Computed values

Hf4Zr3C7 in R-3m, neutral Zr-on-Hf antisite (site 1 of 2), periodic cell with 42 atoms / HSE06 / DOS within ~0.4 eV of E_F: 0.107 states/eV per atom
CaLaCo4P4 in P4/mmm / HISS / DOS within ~0.4 eV of E_F: 0.330 states/eV per atom / DOS spin polarization near E_F: 4.94 % / maximum spin magnetic moment on a single atom: 0.967 μ_B
Ta2TiC3 in Pmmm, neutral Ti-on-Ta antisite (site 2 of 3), 48-atom cell / PBEsol / DOS within ~0.4 eV of E_F: 0.304 states/eV per atom
TaNb2WCo12 in P3m1, Hf incorporated on the Nb sublattice (site 1 of 2), on 1 of 6 sublattice sites / r2SCAN / DOS within ~0.4 eV of E_F: 0.854 states/eV per atom
Hf6RuIn2 in P-62m / TM / DOS within ~0.4 eV of E_F: 1.014 states/eV per atom
alpha-Ta5Si3 in I4/mcm / BLYP / DOS within ~0.4 eV of E_F: 0.382 states/eV per atom
Hf2Ta2C3 in R3m, neutral Ta-on-Hf antisite (3-fold site), 28-atom cell / PBEsol (remark: doubtful: the average over energy may be far from the value at the Fermi level itself, and can even change the other way) / DOS within ~0.4 eV of E_F: 0.421 states/eV per atom
Zr2Fe3Si in P63/mmc, Hf incorporated on the Zr sublattice, Hf doping level: 25% / HSE06 / DOS within ~0.4 eV of E_F: 0.473 states/eV per atom / DOS spin polarization near E_F: -22.86 % / total magnetization of the cell: 10.96 μ_B / maximum spin magnetic moment on a single atom: 2.908 μ_B
TiBiAl2O6 in R3, Ru substituting for Ti, 1 in 4 / r2SCAN (remark: doubtful) / DOS within ~0.4 eV of E_F: 0.210 states/eV per atom
HfNi2Si2 in I4/mmm, Ge incorporated on the Ni sublattice, on 1 of 10 sublattice sites / TM / DOS within ~0.4 eV of E_F: 0.402 states/eV per atom
CaRuBi2O8 in P2/m, neutral Bi vacancy defect, periodic cell with 24 atoms / PBEsol / DOS within ~0.4 eV of E_F: 0.347 states/eV per atom
tetragonal Cu3AsS4, Pb incorporated on the As sublattice, on 1 of 4 sublattice sites / r2SCAN / DOS within ~0.4 eV of E_F: 0.320 states/eV per atom
Ta2Ru5Al3 in P-1, neutral Al-on-Ta antisite, periodic cell with 30 atoms / PBEsol / DOS within ~0.4 eV of E_F: 0.461 states/eV per atom
Sr3PtAlIn2Sn2 in Amm2 / TPSS / DOS within ~0.4 eV of E_F: 0.450 states/eV per atom
HfZr4TiN6 in Pm / vdW-DF2 / DOS within ~0.4 eV of E_F: 0.367 states/eV per atom
Sc2ZrGa9 in P4/mmm, neutral Ga vacancy (site 4 of 4), 24-atom cell / HSE06 / DOS within ~0.4 eV of E_F: 0.287 states/eV per atom
Rh3Ga2S2 in R-3m / r2SCAN / DOS within ~0.4 eV of E_F: 0.388 states/eV per atom / G_VRH: 61.94 GPa / polycrystalline Young's modulus (Hill): 159.3 GPa / c11: 226.5 GPa / c12: 81.93 GPa / c13: 78.63 GPa
Na16Ba6N in Im-3m / r2SCAN+D4 / DOS within ~0.4 eV of E_F: 0.741 states/eV per atom
Sn3Ge8C3 in Cm, neutral Sn vacancy defect (site 2 of 3), periodic cell with 42 atoms / LDA / DOS within ~0.4 eV of E_F: 0.172 states/eV per atom
L10 VRh, Fe incorporated on the vanadium sublattice, on 1 of 16 sublattice sites / MVS / DOS within ~0.4 eV of E_F: 1.010 states/eV per atom / DOS spin polarization near E_F: 2.93 % / total magnetization of the cell: 0.323 μ_B / maximum spin magnetic moment on a single atom: 2.713 μ_B
YRuCu in C2/m, Ti substituting for Y, 1 in 12 / PBEsol / DOS within ~0.4 eV of E_F: 0.714 states/eV per atom
PdAu4In in P-1 / SCAN+rVV10 / DOS within ~0.4 eV of E_F: 0.320 states/eV per atom
Ca5Pd2Ge in Fmmm, neutral Ca-on-Pd antisite (site 2 of 2), periodic cell with 32 atoms / HSE06 / DOS within ~0.4 eV of E_F: 0.473 states/eV per atom
Ta3WCr8 in P3m1, Mn substituting for Cr (site 2 of 4), 1 in 24 / r2SCAN+SOC / DOS within ~0.4 eV of E_F: 1.010 states/eV per atom
Ba3CaIr2O9 in P-3m1, neutral N interstitial, periodic cell with 30 atoms / r2SCAN+rVV10 / DOS within ~0.4 eV of E_F: 0.244 states/eV per atom / DOS spin polarization near E_F: -56.22 % / total magnetization of the cell: 6.997 μ_B / maximum spin magnetic moment on a single atom: 1.054 μ_B
Al6Sb5As in P-62m / r2SCAN / DOS within ~0.4 eV of E_F: 0.318 states/eV per atom / G_VRH: 21.54 GPa / polycrystalline Young's modulus (Hill): 58.50 GPa / excess enthalpy over a mechanical mixture of P63/mmc AlAs and P63/mmc AlSb: 12.70 meV atom⁻¹ / VRH Poisson's ratio: 0.358 / v_L (polycrystal): 4.330 km s⁻¹
Ti3N in P6322, neutral Ti vacancy defect, periodic cell with 24 atoms / PBEsol / DOS within ~0.4 eV of E_F: 0.919 states/eV per atom
Nb2VW in P4/mmm, neutral vanadium-on-Nb antisite, periodic cell with 32 atoms / PBEsol (remark: not the ground state; doubtful) / DOS within ~0.4 eV of E_F: 1.213 states/eV per atom
Y2NO in R-3m, As incorporated on the N sublattice, on 1 of 7 sublattice sites / r2SCAN+D3(BJ)-ATM / DOS within ~0.4 eV of E_F: 0.255 states/eV per atom
Ba2Zr6O13 in C2/m, neutral Ba vacancy defect, periodic cell with 42 atoms / r2SCAN / DOS within ~0.4 eV of E_F: 0.105 states/eV per atom
Ir3Zn in P-6m2, neutral Zn vacancy defect, periodic cell with 36 atoms / r2SCAN / DOS within ~0.4 eV of E_F: 0.976 states/eV per atom
HfFe5B2 in Immm, Cl incorporated on the B sublattice, Cl doping level: 25% / r2SCAN+rVV10 / DOS within ~0.4 eV of E_F: 0.501 states/eV per atom / DOS spin polarization near E_F: -10.80 % / total magnetization of the cell: 24.26 μ_B / maximum spin magnetic moment on a single atom: 2.736 μ_B